According to RPBE, Sn on W's site in W (Im-3m) (remark: the same calculation in PBEsol missed its lab check) has a relaxation volume of 4.0 Å³, a slope of the formation energy with tensile biaxial strain in the (110) plane of -86 meV/% and a slope of the formation energy with tensile strain under uniaxial stress along [100] of -33 meV/%.